[r2SCAN meta-GGA] a-La2Si2O7, antisite Si on the O site, avg. over sites (remark: the same calculation in HSE06 failed its lab check; a learned potential made the glass): E(2+/1+) - E_VBM = 3.19 eV, E(1+/0) - E_VBM = 2.79 eV, E(0/1-) - E_VBM = 3.94 eV, E(1-/2-) - E_VBM = 3.51 eV, E(2+/0) - E_VBM = 2.99 eV, E(0/2-) - E_VBM = 3.73 eV
[r2SCAN with HSE06's shift] a-In-Si-Zn-Sn-O (cation ratio In:Si:Zn:Sn = 31:27:23:19) (remark: a learned potential made the glass): calculated optical gap E_opt from Tauc extrapolation = 2.878 eV, refractive index at 633 nm = 1.885
[r2SCAN with HSE06's shift] a-Se-Ge-As (30 at.% Ge and 5 at.% As, balance Se) (remark: a learned potential made the glass): refractive index at 1550 nm = 2.529
[r2SCAN meta-GGA] a-SiN1.333, interstitial F, avg. over sites (remark: the same calculation in HSE06 failed its lab check in oxides; a learned potential made the glass): E(0/1-) - E_VBM = 0.09 eV
[r2SCAN meta-GGA] a-Hf-Y-O (cation ratio Hf:Y = 68:32) (remark: a learned potential made the glass): ε(0) = 18.398
[r2SCAN+rVV10] a-Si-Zr-Zn-O (cation ratio Si:Zr:Zn = 66:23:11) (remark: a learned potential made the glass; this method failed its lab check; its conductivities tend to be low): k_AF (T = 300 K) = 0.748 W m⁻¹ K⁻¹, thermal diffusivity D at room temperature = 0.394 mm²/s
[r2SCAN meta-GGA] amorphous Co-Cu-Nb-Ti-Zr alloy (18.8 at.% Cu, 18.8 at.% Nb, 18.8 at.% Ti and 18.8 at.% Zr, balance Co) (remark: a learned potential made the glass): specific heat capacity in the harmonic approximation at 100 K = 0.230 J/g·K, specific heat capacity in the harmonic approximation at 150 K = 0.288 J/g·K, specific heat capacity in the harmonic approximation at 200 K = 0.314 J/g·K, specific heat capacity in the harmonic approximation at 250 K = 0.328 J/g·K, specific heat capacity in the harmonic approximation at room temperature = 0.336 J/g·K, specific heat capacity in the harmonic approximation at 400 K = 0.344 J/g·K
[r2SCAN+rVV10] a-Al-Hf-O (cation ratio Al:Hf = 59:41) (remark: a learned potential made the glass; this method failed its lab check; its conductivities tend to be low): κ_AF at 100 K = 0.382 W m⁻¹ K⁻¹, κ_AF at 150 K = 0.583 W m⁻¹ K⁻¹, κ_AF at 200 K = 0.747 W m⁻¹ K⁻¹, κ_AF at 250 K = 0.871 W m⁻¹ K⁻¹, κ_AF at 400 K = 1.08 W m⁻¹ K⁻¹, κ_AF at 500 K = 1.15 W m⁻¹ K⁻¹
[r2SCAN meta-GGA] amorphous La2Hf2O7, interstitial H, mean over sites (remark: the same calculation in HSE06 failed its lab check; a learned potential made the glass): E(1+/0) - E_VBM = 3.79 eV, E(0/1-) - E_VBM = 1.83 eV, E(1+/1-) - E_VBM = 2.81 eV
[r2SCAN+rVV10] a-Te-Se-As (26 at.% Se and 16 at.% As, balance Te) (remark: a learned potential made the glass; this method failed its lab check; its conductivities tend to be low): κ_AF at 600 K = 0.138 W m⁻¹ K⁻¹
[r2SCAN+rVV10] amorphous Si70Al30 oxynitride with 15% N (remark: a learned potential made the glass): specific mass = 2.61 g/cm^3
[HSE06 hybrid DFT] a-Si2N2O, Mo at the Si position, avg. over sites (remark: this method missed its lab check in oxides; a learned potential made the glass; only 3 of 6 sites gave a value; often inside a band): ε_vert(+1→+2) − E_VBM = -0.30 eV, +1 → +2 charge transition level below the conduction band bottom, atoms fixed in the relaxed structure of charge state +1 = 5.15 eV
[r2SCAN+rVV10] a-Sn-Zn-Ge-O (cation ratio Sn:Zn:Ge = 48:37:15) (remark: a learned potential made the glass; this method failed its lab check; its conductivities tend to be low): κ_AF at 100 K = 0.453 W m⁻¹ K⁻¹, κ_AF at 150 K = 0.597 W m⁻¹ K⁻¹, κ_AF at 200 K = 0.693 W m⁻¹ K⁻¹, κ_AF at 250 K = 0.758 W m⁻¹ K⁻¹, κ_AF at 400 K = 0.860 W m⁻¹ K⁻¹, κ_AF at 500 K = 0.890 W m⁻¹ K⁻¹
[r2SCAN+rVV10] amorphous Ge34Te53Se13 (remark: a learned potential made the glass): average Born effective charge of Ge = 2.23 e, average Born effective charge of Se = -1.94 e, average Born effective charge of Te = -0.91 e
[r2SCAN meta-GGA] a-ZrO2, Au at the Zr position, avg. over sites (remark: the same calculation in HSE06 failed its lab check; a learned potential made the glass): E(0/1-) - E_VBM = 0.57 eV, E(1-/2-) - E_VBM = 2.25 eV, E(2-/3-) - E_VBM = 1.78 eV, E(1-/3-) - E_VBM = 2.02 eV
[r2SCAN+rVV10] a-Hf-Al-Y-Ta-O (cation ratio Hf:Al:Y:Ta = 33:30:24:13) (remark: a learned potential made the glass): specific mass = 6.76 g/cm^3
[r2SCAN meta-GGA] amorphous Co-B-Ga alloy (10 at.% B and 5 at.% Ga, balance Co) (remark: a learned potential made the glass; some cells are partly ordered): specific mass = 8.62 g/cm^3
[r2SCAN meta-GGA] amorphous Fe-B-Mo alloy (18 at.% B and 12 at.% Mo, balance Fe) (remark: a learned potential made the glass): specific heat capacity in the harmonic approximation at 500 K = 0.449 J/g·K, specific heat capacity in the harmonic approximation at 600 K = 0.456 J/g·K
[r2SCAN+rVV10] a-Se-In-Ge (19 at.% In and 13 at.% Ge, balance Se) (remark: a learned potential made the glass; its conductivities tend to be high): Cahill-Pohl minimum thermal conductivity at room temperature = 0.31 W m⁻¹ K⁻¹, Cahill-Pohl lower limit to the thermal conductivity at high T = 0.32 W m⁻¹ K⁻¹, longitudinal acoustic velocity = 2.54 km s⁻¹, transverse sound velocity = 1.41 km s⁻¹
[r2SCAN+rVV10] a-Si22B15.9O51N11.2 (remark: a learned potential made the glass): optical dielectric constant = 2.40, static permittivity ε_s = 4.25
[r2SCAN+rVV10] a-Ta-Hf-Al-O (cation ratio Ta:Hf:Al = 42:39:19) (remark: a learned potential made the glass): specific heat capacity in the harmonic approximation at 100 K = 0.127 J/g·K, specific heat capacity in the harmonic approximation at 150 K = 0.189 J/g·K, specific heat capacity in the harmonic approximation at 200 K = 0.239 J/g·K, specific heat capacity in the harmonic approximation at 250 K = 0.277 J/g·K, specific heat capacity in the harmonic approximation at room temperature = 0.306 J/g·K, specific heat capacity in the harmonic approximation at 400 K = 0.345 J/g·K
[r2SCAN+rVV10] a-Hf-Ta-O (cation ratio Hf:Ta = 71:29) (remark: a learned potential made the glass): Cahill-Pohl minimum thermal conductivity at room temperature = 0.90 W m⁻¹ K⁻¹, Cahill-Pohl lower limit to the thermal conductivity at high T = 0.99 W m⁻¹ K⁻¹, longitudinal acoustic velocity = 4.65 km s⁻¹, transverse sound velocity = 2.45 km s⁻¹
[r2SCAN with HSE06's shift] a-Si-Mg-O (cation ratio Si:Mg = 65:35) (remark: a learned potential made the glass): calculated optical gap E_opt from Tauc extrapolation = 6.259 eV, refractive index at 633 nm = 1.557
[r2SCAN+rVV10] a-Zr-Mg-La-O (cation ratio Zr:Mg:La = 57:29:14) (remark: a learned potential made the glass): specific heat capacity in the harmonic approximation at 100 K = 0.187 J/g·K, specific heat capacity in the harmonic approximation at 150 K = 0.296 J/g·K, specific heat capacity in the harmonic approximation at 200 K = 0.380 J/g·K, specific heat capacity in the harmonic approximation at 250 K = 0.440 J/g·K, specific heat capacity in the harmonic approximation at room temperature = 0.483 J/g·K, specific heat capacity in the harmonic approximation at 400 K = 0.537 J/g·K